First-principles data

compound	space group	system	theory	remark	atomic spin population (Voronoi partitioning) [electrons]
o-hafnia	No. 29	complex of an Y-on-Hf substitution and an Y-on-Hf substitution, charge -1, spin 1/2, about C1 symmetry, nucleus: Y with 7 O at 2.19 to 2.33 Å, part of the defect, 3.86 Å from the atom with the most spin	r2SCAN on HSE06 geometries	this charge is never the stable one; the electron may be partly the host's own	-0.001